Calculated properties

polar orthorhombic Hf0.5Zr0.5O2 (space group 29) with cation-site Lu at 6.25% and compensating O vacancies on 1.56% of the O sublattice, (111)-oriented film at +2% epitaxial strain, biaxial, one Hf15Zr15Lu2O63 special quasirandom structure, uniform switching in which polar layers become spacers and vice versa | GGA-PBEsol (remark: not checked against measurements) | ferroelectric switching barrier: 28.2 meV per formula unit | energy of the switched state referenced to the as-built state, dopants staying on the same sites: 6.6 meV per formula unit | ½ΔP on switching, c-axis component: 44.1 μC cm⁻²